Task: estimate the harmonic transition-state theory on r2SCAN+rVV10//rev-vdW-DF2 result for dissociation of adsorbed SiH3Cl into SiH2Cl* and H* on Si-terminated MoSi2(112) (tetragonal phase) bearing 1.8 C6H6 per nm² (cell cross-section 1.65 nm^2) (remark: the same calculation in rev-vdW-DF2 missed its lab check on clean surfaces' barriers; an adsorbed state may be short-lived; DFT didn't follow the whole path).
Answer: log10 of the reverse reaction rate per site in s⁻¹ at unit coverages and 300 °C 3.1

Task: estimate the harmonic transition-state theory on rev-vdW-DF2 result for the reaction [CH3][N]1[SiH]2[N]([CH3])[C]12[CH3]* → cyclo[C(CH3)N(CH3)SiHN(CH3)]* on Ni/Si-terminated NiSi(010) (axes b < a < c) (remark: this method missed its lab check on barriers; it probably has a faster way to split; an earlier saddle may be higher; further bonds break past the saddle).
Answer: decadic logarithm of the backward rate coefficient in s⁻¹ at 300 °C 12.3 and log10 of the reaction probability per incident gas molecule at 300 °C 0.0

Q: What does harmonic transition-state theory on RPBE//rev-vdW-DF2 give for the reaction Ti(N(CH3)2)4* → Ti(CH3NCH2)(N(CH3)2)3* + H* on Si/Ti-terminated C54-TiSi2(131) (axes a < b < c)?
A: The log10 of the reverse reaction rate per site in s⁻¹ at unit coverages and 300 °C is 1.8 and the log10 of the reaction probability per incident gas molecule at 300 °C is -21.4.

Task: estimate the harmonic transition-state theory on RPBE//rev-vdW-DF2 result for the surface reaction SiH3Cl_ad → SiH3_ad + Cl_ad on Si-terminated Mo3Si(110) in the presence of 5.9 coadsorbed I per nm² (cell cross-section 1.35 nm^2) (remark: an adsorbed state may be short-lived).
Answer: log10 of the reverse reaction rate per site in s⁻¹ at unit coverages and 300 °C 9.8

Q: What does harmonic transition-state theory on r2SCAN+rVV10//rev-vdW-DF2 give for BH2OC(CF3)(CHC(CF3)(O))* → BHOC(CF3)(CHC(CF3)(O))* + H* on Ir(211) (remark: the same calculation in rev-vdW-DF2 missed its lab check on barriers; the barrier may be far too high, as the path may not begin at the reactant's lowest pose)?
A: The log10 of the reverse reaction rate per site in s⁻¹ at unit coverages and 300 °C is 4.1.

Task: estimate the harmonic transition-state theory on rev-vdW-DF2 result for Rh(cycloocta-1,5-diene)(C5H5)_ads + O_ads → Rh(cyclo[CCH2CH2CHCHCH2CH2CH])(C5H5)_ads + OH_ads on the (100) facet of rhodium (cod: 1,5-cyclooctadiene) (remark: this method missed its lab check on barriers; an adsorbate's ring lies on the surface, and has nearly left its metal).
Answer: log10 of the reverse reaction rate per site in s⁻¹ at unit coverages and 300 °C -17.3

Task: estimate the harmonic transition-state theory on optB88-vdW//rev-vdW-DF2 result for the reaction AlH(CH3)2* → AlH(CH3)* + CH3* on Al-terminated θ-CuAl2(001) precovered with 6.8 I per nm² (1.46 nm² cell) (remark: the same calculation in rev-vdW-DF2 missed its lab check on clean surfaces' barriers; the surface itself rearranges).
Answer: log10 of the reverse reaction rate per site in s⁻¹ at unit coverages and 300 °C 3.8 and log10 of the reactive sticking probability at 300 °C, assuming no blocking by the layer -5.2

Q: What does harmonic transition-state theory on RPBE//rev-vdW-DF2 give for the loss of one O atom from adsorbed MoOCl4 to the Mo(321) surface, leaving MoCl4* and O*, at a chlorine precoverage of 7.2 atoms per nm² (cell cross-section 1.11 nm^2) (remark: the layer rearranges into a higher form than its reference, and a lower one may exist; an adsorbed state may be short-lived; it may split as it lands; further bonds break past the saddle)?
A: The log10 of the reverse reaction rate per site in s⁻¹ at unit coverages and 300 °C is -0.7.

Task: estimate the harmonic transition-state theory on optB88-vdW//rev-vdW-DF2 result for the reaction Ru(dmpd)2* + O* → Ru(CH3C(CH2)CC(CH2)CH3)(dmpd)* + OH* on Ru(10-11) (dmpd: 2,4-dimethylpentadienyl) (remark: the same calculation in rev-vdW-DF2 missed its lab check on barriers; close to its periodic image, so may depend on the cell's size).
Answer: log10 of the reverse reaction rate per site in s⁻¹ at unit coverages and 300 °C -18.5

Q: What does harmonic transition-state theory on r2SCAN+rVV10//rev-vdW-DF2 give for the dissociation of adsorbed SiCl2 into adsorbed SiCl and Cl on Co/Si-terminated CoSi(100) with 10.2 preadsorbed O atoms per nm² (cell cross-section 1.17 nm^2) (remark: the same calculation in rev-vdW-DF2 missed its lab check on clean surfaces' barriers; the surface itself rearranges; the energy of spin polarization is rev-vdW-DF2's; the layer rearranges into a lower form than its reference; an adsorbed state may be short-lived; the saddle has no imaginary mode on a rigid slab; counts from the reactant's rearranged layer; may include a further rebuilding of the surface; the slab's lower magnetic state isn't used)?
A: The log10 of the reverse reaction rate per site in s⁻¹ at unit coverages and 300 °C is 11.4.

Task: estimate the harmonic transition-state theory on r2SCAN+rVV10//rev-vdW-DF2 result for Ta(CH3)3(NH2)Cl2* → Ta(CH3)3Cl2* + NH2* on TaN(10-11) (ε phase, N-term.) (remark: the same calculation in rev-vdW-DF2 missed its lab check on barriers; the barrier may be too low, as DFT didn't follow the whole path).
Answer: log10 of the reverse reaction rate per site in s⁻¹ at unit coverages and 300 °C -4.1

Q: What does harmonic transition-state theory on optB88-vdW//rev-vdW-DF2 give for SiH2I2(ads) → SiH2I(ads) + I(ads) on Si-terminated PtSi(011), axes b < a < c, at an Si precoverage of 15.8 nm⁻² (cell cross-section 1.58 nm^2) (remark: the same calculation in rev-vdW-DF2 missed its lab check on clean surfaces' barriers; the surface itself rearranges; the layer rearranges into a lower form than its reference; the search may have missed a lower arrangement of the layer)?
A: The log10 of the reverse reaction rate per site in s⁻¹ at unit coverages and 300 °C is -3.9.

Task: estimate the harmonic transition-state theory on r2SCAN+rVV10//rev-vdW-DF2 result for the reaction Co(tmeda)(CH3)Cl* → Co(tmeda)Cl* + CH3* on Co(0001) (tmeda: tetramethylethylenediamine) (remark: the same calculation in rev-vdW-DF2 missed its lab check on barriers; a pose with a barely broken bond is lower; only an estimate, as no saddle converged).
Answer: log10 of the reverse reaction rate per site in s⁻¹ at unit coverages and 300 °C 2.7

Task: estimate the harmonic transition-state theory on optB88-vdW//rev-vdW-DF2 result for SiHCH2CHCH2* → CH2CHCH2* + SiH* on Co/Si-terminated CoSi2(110) (remark: the same calculation in rev-vdW-DF2 missed its lab check on barriers).
Answer: log10 of the reverse reaction rate per site in s⁻¹ at unit coverages and 300 °C 5.6

Q: What does harmonic transition-state theory on optB88-vdW//rev-vdW-DF2 give for AlH(CH3)2* dissociation to AlH(CH3)* and CH3* on the Al-terminated Al3Ta(110) surface at a precoverage of 17.9 Ta nm⁻² (cell cross-section 1.4 nm^2) (remark: the same calculation in rev-vdW-DF2 missed its lab check on clean surfaces' barriers; an adsorbed state may be short-lived; the barrier may be too high, as the path starts above the reactants' lowest state; further bonds break past the saddle)?
A: The log10 of the reverse reaction rate per site in s⁻¹ at unit coverages and 300 °C is 4.7.

Task: estimate the harmonic transition-state theory on RPBE//rev-vdW-DF2 result for CH3CHCH2* scission to CH2CHCH2* + H* on Si-terminated IrSi (011) (axis convention b < a < c) precovered by 5.1 Cl nm⁻² (cell cross-section 1.57 nm^2) (remark: the layer rearranges into a higher form than its reference, and a lower one may exist).
Answer: log10 of the reverse reaction rate per site in s⁻¹ at unit coverages and 300 °C 10.2